HSE06 predicts that a Si atom (bonded to 3 O at 1.60 to 1.65 Å and 1 Si at 2.31 Å; 1.3 Å from the defect's centre; 2.1 Å into the amorphous SiO2 from the interface) at an O vacancy (charge 0; 2.5 Å into the amorphous SiO2 from the interface) in a stack of SiO2/Si(110) stack (remark: one small model of the interface) has a ground-state Si partial charge from intrinsic atomic orbitals of 1.37 e.
HSE06 gives a Si atom (bonded to 3 O at 1.61 to 1.64 Å and 1 Si at 2.57 Å; 1.3 Å from the defect's centre; 4.6 Å into the amorphous SiO2 from the interface at the Si face (0001) of 4H-SiC) at an O vacancy (charge 0; 4.6 Å into the amorphous SiO2 from the interface at the Si face (0001) of 4H-SiC) in a stack of nitrided SiO2 on the polar faces of 4H-SiC (remark: one small model of the interface) a ground-state Si partial charge from intrinsic atomic orbitals of 1.38 e.